* Zr5Sn [Cmmm]: r2SCAN calculated SOC-corrected band gap 0.00 eV
* RaSrMgP<sub>2</sub> [Cmc2<sub>1</sub>]: r2SCAN+rVV10 mean atoms-in-molecules (AIM) basin volume for Ra 34.5 Å³, mean atoms-in-molecules (AIM) basin volume for Sr 19.5 Å³, mean atoms-in-molecules (AIM) basin volume for Mg 7.2 Å³, mean atoms-in-molecules (AIM) basin volume for P 42.4 Å³